Simulation summary

Compound, Symmetry, System, Theory, Result
ZnMgSSe, P3m1, "(11-20) surface plane, 6.1 Å film", PBE+U, E_vac − E_VBM 6.1 eV
silver tantalum sulfide (AgTaS3), Pnma, "(001) surface plane, 6.1 Å film", HSE06@PBE, computed smallest valence-to-conduction band gap at the same k-point 1.591 eV
Ti3Se4Te2, P-3m1, "As substituting for Te, 1 in 8", PBE+D3(BJ), N(E) within ~0.4 eV of E_F 0.409 states/eV per atom
CoAgAl4, R-3m, "(11-20) surface, 8.3 Å film", SevenNet-l3i5 (machine-learned potential), surface energy γ 1.1 J m-2